Simulation summary

r2SCAN gives ZrScCo4Al2 (space group P4/mmm) a calculated bandgap energy of 0.00 eV.
LDA predicts that the In₄SbTe₃(100) surface (space group I4/mmm, no. 139) (15.3 Å film) (remark: doubtful) has a density of states within about 0.2 eV of the Fermi energy of 0.416 states/eV per atom.